First-principles data

When Ga2Se3 (cubic, F-43m) is measured, the formation enthalpy is -408.8 kJ/mol (298 K).
Q: What does r²SCAN give for Ga2Se3 [P6_122] (remark: doubtful: it includes the strain energy of another functional's geometry)?
A: The ΔEf is -0.67 eV per atom.

Q: What does revTPSS give for IrNiGeSi [Pmn2_1] (remark: doubtful: it includes the strain energy of another functional's geometry)?
A: The ΔEf is -0.52 eV per atom.

Q: What does HSE06@PBE give for GaAlN2 [P3m1] (-2.25% uniaxial strain along [0001], other dimensions held)?
A: The computed minimum vertical band gap is 4.189 eV.

Task: estimate the rVV10 result for SnZnS2 [Pm].
Answer: ΔEf -0.61 eV per atom